At the transition-state theory on optB88-vdW//r2SCAN+rVV10 level, bis(cyclopentadienyl)ruthenium adsorbed on a full inhibitor layer of bis(dimethylamino)dimethylsilane (bound by SiMe2(NMe2)2 → SiC4H12N* + C2H6N*; 1.1 per nm²) on pristine TiN(100) (cell footprint 1.78 nm²) (remark: not checked against measurements; its electronic state is in doubt; with estimated vibrations) shows an activation energy of non-dissociative desorption at 250 °C (Arrhenius) of 0.62 eV, a base-10 logarithm of the rate constant for desorption of the intact molecule in s⁻¹ at 150 °C of 8.9, a base-10 logarithm of the rate constant for desorption of the intact molecule in s⁻¹ at 250 °C of 10.3 and a base-10 logarithm of the rate constant for desorption of the intact molecule in s⁻¹ at 350 °C of 11.3.

At the transition-state theory on rev-vdW-DF2//r2SCAN+rVV10 level, bis(ethylbenzene)molybdenum adsorbed on clean tungsten (110) surface (cell footprint 1.13 nm²) (remark: this method missed its lab check on desorption; a lower, reacted state exists; a structure isn't fully relaxed; crowded by its periodic images; the adsorbed molecule has a nearly broken bond) shows an activation energy of non-dissociative desorption at 250 °C (Arrhenius) of 4.15 eV, a base-10 logarithm of the rate constant for desorption of the intact molecule in s⁻¹ at 150 °C of -31.5, a base-10 logarithm of the rate constant for desorption of the intact molecule in s⁻¹ at 250 °C of -22.0, a base-10 logarithm of the rate constant for desorption of the intact molecule in s⁻¹ at 350 °C of -15.6 and a base-10 logarithm of the rate constant for desorption of the intact molecule in s⁻¹ at 450 °C of -11.0.